PBEsol run on Mn₆FeCo₅ intermetallic in No. 71, (001) surface, 5.9 Å thick film finished: surface energy γ = 2.8 J/m2
r2SCAN run on ZrTa5C6 in Cmmm, (010) surface, 20.1 Å film finished: surface energy γ = 1.7 J/m2
HISS run on ScV₄Ru₅ intermetallic in No. 123, (110) surface, 8.5 Å thick film (remark: doubtful: it includes the strain energy of another functional's geometry) finished: surface energy γ = 2.3 J/m2
PBEsol run on LaCoO₃ (lanthanum cobaltite) in No. 62, (001) surface, 8.1 Å thick film (remark: doubtful) finished: surface energy γ = 1.2 J/m2
r2SCAN run on hafnium niobium phosphide HfNb₂P in No. 63, (010) surface, 4.9 Å thick film finished: surface energy γ = 2.4 J/m2
PBEsol run on Sr₅Ca intermetallic in No. 59, (010) surface, 12.5 Å thick film finished: surface energy γ = 0.5 J/m2
HSE03 run on Y₂Au₂Sn intermetallic in No. 136, (101) surface, 10.7 Å thick film (remark: doubtful: it includes the strain energy of another functional's geometry) finished: surface energy γ = 1.0 J/m2
PBEsol run on strontium bismuth oxide Sr₄Bi₂O in No. 107, (100) surface, 9.9 Å thick film finished: surface energy γ = 0.7 J/m2
PET-OMat-S (machine-learned potential) run on Co₂SrGeN(100) in No. 63, 7.8 Å thick film finished: surface energy γ = 1.2 J/m2
r2SCAN run on TaCo in Cmcm, (010) surface, 8.3 Å film finished: surface energy γ = 2.9 J/m2
MACE-MPA-0 (machine-learned potential) run on PdNiIn₂Bi intermetallic in No. 156, (112̄0) surface, 8.9 Å thick film finished: surface energy γ = 0.6 J/m2
r2SCAN+rVV10+SOC run on magnesium lead selenide MgPb₄Se₅ in No. 12, (100) surface, 12.2 Å thick film (remark: doubtful: it includes the strain energy of another functional's geometry) finished: surface energy γ = 0.5 J/m2
PBEsol run on MoNiB2 in P21/m, (010) surface, 4.5 Å film finished: surface energy γ = 3.5 J/m2
HSEsol run on MgPd₅Al₄ intermetallic in No. 123, (110) surface, 8.6 Å thick film (remark: doubtful: it includes the strain energy of another functional's geometry) finished: surface energy γ = 1.5 J/m2
r2SCAN run on BaCF(010) in No. 12, 8.7 Å thick film finished: surface energy γ = 0.6 J/m2
r2SCAN+SOC run on silver cadmium indium selenide AgCdInSe₃ in No. 8, (010) surface, 10.7 Å thick film (remark: doubtful: it includes the strain energy of another functional's geometry) finished: surface energy γ = 0.3 J/m2